Simulation summary

formula & case & theory & remark & result \\
\hline
non-crystalline In-Zn oxide of metal composition In:Zn = 1:5 & Zn atom (bonded to 3 O; to 4 O without the defect; 1.76 Å from the defect) at an O vacancy (charge 0; the missing O was bonded to 4 Zn; nearest metals Zn at 1.6 Å, Zn at 1.7 Å, Zn at 1.8 Å, Zn at 2.0 Å and Zn at 3.4 Å) & r²SCAN & such values missed their lab check; a learned potential made the glass & ⁶⁷Zn C_Q -28.9 MHz; EFG asymmetry parameter η 0.69 \\
non-crystalline Ga-Zn oxide of metal composition Ga:Zn = 1:1 & Zn atom (bonded to 4 O; 3.22 Å from the defect) at an O vacancy (charge 0; the missing O was bonded to 3 Ga; nearest metals Ga at 1.5 Å, Ga at 1.9 Å, Ga at 2.1 Å, Zn at 3.2 Å and Zn at 3.6 Å) & r²SCAN & such values missed their lab check; a learned potential made the glass; includes a lasting rearrangement of the glass; the sign means little, as η is near 1 & ⁶⁷Zn C_Q 25.9 MHz; EFG asymmetry parameter η 0.97 \\
a-InGaZnO (In:Ga:Zn = 1:3:6) & Zn atom (neighbours O at 1.90, 1.90 and 2.00 Å; H at 1.63 Å; nearest metal Zn at 2.82 Å; 1.63 Å from the defect) at interstitial H (charge -1; as H on metal; nearest metals Zn at 1.6 Å, Zn at 1.7 Å, Zn at 2.8 Å, Zn at 2.8 Å and Ga at 2.9 Å) & LAK on r2SCAN geometries & such values missed their lab check; a learned potential made the glass; usually not the lowest form at this charge; includes a lasting rearrangement of the glass & ⁶⁷Zn C_Q 8.3 MHz; EFG asymmetry parameter η 0.81 \\
non-crystalline In-Zn oxide of metal composition In:Zn = 1:3 & Zn atom (bonded to 5 O at 1.94 to 2.44 Å), defect-free, quenched sample 7 & r2SCAN with semicore states & such values missed their lab check; a learned potential made the glass & ⁶⁷Zn C_Q 24.2 MHz \\
non-crystalline In-Zn oxide of metal composition In:Zn = 1:1 & Zn atom (bonded to 4 O at 1.92 to 2.10 Å), defect-free, quenched sample 5 & r2SCAN with semicore states & such values missed their lab check; a learned potential made the glass & ⁶⁷Zn C_Q 18.9 MHz \\
a-InGaZnO (In:Ga:Zn = 1:1:4) & Zn atom (bonded to 4 O; 3.60 Å from the defect) at an O vacancy with one H 2.9 Å away (charge -1; as H on metal; the missing O was bonded to 4 Zn; the metals nearest to the vacant site are Zn at 1.1 Å, Zn at 1.6 Å, Zn at 2.2 Å, Zn at 3.2 Å and Zn at 3.3 Å) & LAK on r2SCAN geometries & such values missed their lab check; a learned potential made the glass; metals trap two of the electrons, and in HSE06 such forms are almost never as stable as charge +1; includes a lasting rearrangement of the glass; the sign means little, as η is near 1 & ⁶⁷Zn C_Q 28.3 MHz \\
amorphous Ga-Zn oxide (Ga:Zn = 1:5) & Zn atom (bonded to 4 O; 3.60 Å from the defect) at interstitial H (charge -1; as H on metal; nearest metals Zn at 1.7 Å, Zn at 1.7 Å, Ga at 2.9 Å, Zn at 3.2 Å and Zn at 3.2 Å) & LAK on r2SCAN geometries & such values missed their lab check; a learned potential made the glass; usually not the lowest form at this charge & ⁶⁷Zn C_Q 19.4 MHz \\
amorphous Ga-Zn oxide (Ga:Zn = 2:1) & Zn atom (bonded to 4 O; 3.41 Å from the defect) at an O vacancy (charge +2; the missing O was bonded to 2 Ga and 1 Zn; nearest metals Zn at 2.2 Å, Ga at 2.9 Å, Ga at 3.4 Å, Ga at 3.4 Å and Zn at 3.4 Å) & LAK on r2SCAN geometries & such values missed their lab check; a learned potential made the glass; includes a lasting rearrangement of the glass & ⁶⁷Zn C_Q 22.6 MHz \\
non-crystalline Ga-Zn oxide of metal composition Ga:Zn = 1:2 & Zn atom (with a share of the trapped electrons; neighbours O at 2.02, 2.12 and 2.18 Å; nearest metal Ga at 2.40 Å; 1.76 Å from the defect) at an O vacancy holding one H (charge -1; as H on metal; the missing O was bonded to 2 Ga and 1 Zn; nearest metals Zn at 1.8 Å, Ga at 1.9 Å, Ga at 2.1 Å, Zn at 2.7 Å and Ga at 3.4 Å) & r²SCAN & such values missed their lab check; a learned potential made the glass; metals trap two of the electrons, and in HSE06 such forms are almost never as stable as charge +1 & ⁶⁷Zn C_Q -23.4 MHz; EFG asymmetry parameter η 0.53 \\
non-crystalline In-Zn oxide of metal composition In:Zn = 2:1 & Zn atom (neighbours O at 2.00, 2.03, 2.10 and 2.13 Å; H at 1.91 Å; nearest metal In at 2.97 Å; 1.91 Å from the defect) at interstitial H (charge -1; as H on metal; nearest metals Zn at 1.9 Å, In at 2.0 Å, Zn at 2.1 Å, Zn at 2.8 Å and In at 3.3 Å) & LAK on r2SCAN geometries & such values missed their lab check; a learned potential made the glass; usually not the lowest form at this charge; the sign means little, as η is near 1 & ⁶⁷Zn C_Q 19.2 MHz; EFG asymmetry parameter η 0.97 \\
non-crystalline In-Zn oxide of metal composition In:Zn = 1:2 & Zn atom (bonded to 4 O; to 5 O without the defect; 2.68 Å from the defect) at an O vacancy holding one H (charge +1; as H on metal; the missing O was bonded to 3 In and 2 Zn; nearest metals Zn at 1.9 Å, In at 2.1 Å, In at 2.5 Å, In at 2.7 Å and Zn at 2.7 Å) & HSE06 on r2SCAN geometries & such values missed their lab check; a learned potential made the glass & ⁶⁷Zn C_Q 10.1 MHz \\
amorphous In-Ga-Zn oxide (In:Ga:Zn = 2:1:3) & Zn atom (bonded to 5 O at 1.95 to 2.50 Å), defect-free, quenched sample 4 & r2SCAN with semicore states & such values missed their lab check; a learned potential made the glass & ⁶⁷Zn C_Q 17.7 MHz \\